Simulation summary

## α-Al2O3 [R-3c], N on O's site next to a vacancy of O, in the lowest form on its migration path
r2SCAN results
remark: a rival form or path lies close; a doubtful electronic state; not checked against measurements
relaxation volume (charge -1, Fermi level at the valence band top): 1.7 Å³
relaxation volume (charge -1, Fermi level at the conduction band bottom): -6.2 Å³